With DD-PBE0 on HSE06 geometries, we obtain for the F–F complex (F_{O}–Fᵢ) in monoclinic hafnium dioxide (charge -1, spin 1/2, on the O site with 3 Hf at a mean 2.08 Å, about C1 symmetry, nucleus: Hf with 7 O at 2.05 to 2.26 Å, 3.42 Å from the atom with the most spin) a net spin on the atom (in its Voronoi cell) of 0.016 electrons.
With r2SCAN, we obtain for the C–S complex (C_{P}–S_{P}) in indium monophosphide (charge 0, Cs symmetry, atom: the defect's C, with 4 In as neighbours) a single-atom (Einstein) wavenumber (stiffest axis, with all other atoms held) of 533 cm-1, a single-atom (Einstein) wavenumber (middle axis, with all other atoms held) of 519 cm-1 and a single-atom (Einstein) wavenumber (softest axis, with all other atoms held) of 496 cm-1.
Calculations on the reaction SiF2* → SiF* + F* on Si-terminated TaSi2(10-12) with rev-vdW-DF2 (remark: not checked against measurements) yield a reaction energy (each species adsorbed separately) of -0.14 eV.
Calculations on C2H6 adsorbed on Mo(111) with rev-vdW-DF2 (remark: this method missed its lab check) yield an adsorption energy (negative if bound) of -0.30 eV and a formation energy (against CH4(g) and H2(g)) of 0.41 eV.
Calculations on BaCu₂P₄ (space group #70) (structure optimized with r2SCAN, axes chosen so that c > b > a) with r2SCAN + SOC + Boltzmann transport with a constant mean free path (remark: the same calculation in r2SCAN missed its lab check) yield an ordinary weak-field Hall coefficient at 295 K (negative if electron-like) (field along a) of -7.82 ×10⁻¹⁰ m³/C, an ordinary weak-field Hall coefficient at 295 K (negative if electron-like) (field along b) of 6.98 ×10⁻¹⁰ m³/C, an ordinary weak-field Hall coefficient at 295 K (negative if electron-like) (field along c) of 5.52 ×10⁻¹⁰ m³/C and an ordinary weak-field Hall coefficient at 295 K (negative if electron-like) (averaged over directions) of 1.56 ×10⁻¹⁰ m³/C.
Calculations on the gas-phase reaction C6H5NH2 + Si(OCH3)(OSiH3)3 → Si(OH)(OSiH3)3 + C6H5NHCH3 (second reactant: a molecular model of a methoxy group; surface modeled: silica) with r2SCAN-D4//ωB97X-D3(BJ) (remark: not checked against measurements) yield a reaction enthalpy at 298 K of -24.5 kJ/mol.
With r2SCAN with HSE06 band edges, we obtain for substitutional Ir on the Ti site in rutile (titanium(IV) oxide) (remark: spin-orbit coupling matters here, and is left out; less sure for a partly filled d or f shell; the host's gap is unsure) a transition level above valence band (0/-1) of 1.83 eV and a transition level below conduction band (0/-1) of 1.55 eV.
Calculations on the vapor-phase conversion of RhCl₃ into RhH₂Cl₃ via H₂ oxidative addition with ωB97X-D3(BJ) (remark: a species has a lower, rearranged form; the bond is only partly broken in the product) yield a H-H distance (broken bond, in the product) of 1.00 Å, a H-H Mayer bond order (broken bond, in the product) of 0.37, a Rh-H distance (new bond in the product) of 1.56 Å, a Rh-H Mayer bond order (new bond in the product) of 0.57 and a Hirshfeld charge on the Rh in the product of 0.50 e.
With r2SCAN+rVV10 on rescaled rev-vdW-DF2 geometries, we obtain for Si absorbed interstitially just under the Al-terminated Al₃Ta(110) surface (1.4 Si/nm², most stable site at a depth of 2.15–5 Å) (remark: the same calculation in rev-vdW-DF2 missed its lab check on pure metals; metastable, as a structure with a displaced host atom lies over 1 eV lower; reference state: metastable, as a structure with a displaced host atom lies lower) an energy relative to Si on the surface of 2.67 eV.
With transition-state theory on r2SCAN on r2SCAN+rVV10 geometries, we obtain for one Kr atom in SiO₂ in non-crystalline form (remark: not checked against measurements; a learned potential made the glass; may hold only below about 10^5 Pa; uncertain by an order of magnitude or more) a log10 of the permeability in mol/(m s Pa) (dilute gas, 25 °C, median over 5 cells) of -46.8.
With B2GP-PLYP-D3(BJ)//ωB97X-D3(BJ), we obtain for gaseous MoCl2(OEt)⁻ (quintet, anion of: dichloro(ethoxo)molybdenum) an electronic energy of the triplet relative to the quintet of 0.46 eV.
With LDA, we obtain for a perovskite cell of 4 SrTiO₃ units with 3 of its strontium atoms replaced by barium (lowest arrangement found, (001) film at -1% biaxial strain, space group P4mm, pseudocubic axes a ≤ b, single domain at 0 K and fixed strain) (remark: the same calculation in r2SCAN+rVV10 missed its lab check; functionals give different space groups; for one orientation of the dopants; the cell is polar, so this may be a frozen ferroelectric's response; omits the quantum motion that keeps real SrTiO3 non-polar) a mean static permittivity of 226, a static permittivity normal to the film of 45.4, a static permittivity along a of 316, a static permittivity along b of 316 and a static permittivity along c of 45.4.
Calculations on H₃PO₄-mediated Si–O bond scission in the SiO₂ model cluster SiF₃-OSiH₃ in water (extra explicit waters: 3, etchant: 1 M, mechanism: associative) with ωB97M-V/SMD//B3LYP-D4 (remark: this method missed its lab check; the change with temperature is unreliable) yield a Gibbs energy barrier at 80 °C (largest rise from the reactants or any minimum reached first) of 61.6 kJ/mol, a log10 of the Eyring rate per bond in s⁻¹ (80 °C, 1 mol/L of etchant) of 3.8, a Gibbs energy barrier at 160 °C (largest rise from the reactants or any minimum reached first) of 79.0 kJ/mol and a log10 of the Eyring rate per bond in s⁻¹ (160 °C, 1 mol/L of etchant) of 3.4.
Calculations on [Mg(H₂O)₆]²⁺ + C₂H₃O₂⁻ = [Mg(C₂H₃O₂)(H₂O)₅]⁺ + H₂O (aqueous) (ligand, in any protonation state: acetate) with ωB97M-V/SMD//B3LYP-D4 with 12 explicit outer waters (remark: this method missed its lab check; the method's mean absolute error on like measurements is 1.8 log units) yield a log10 of the binding constant at 25 °C of 2.4 and a standard Gibbs energy of reaction at 25 °C of -13.5 kJ/mol.
Calculations on the dissociation of MnH₂⁻ into MnH⁻ and H in the gas phase with ωB97M-V//ωB97X-D3(BJ) (remark: not checked against measurements) yield a dissociation energy at 0 K of 2.68 eV.
With scalar-relativistic r2SCAN, we obtain for a pair of neutral C and As atoms in vacuum (different orbitals for different spins, lowest state found) an expectation value of S² (1.5 Å apart) of 0.78.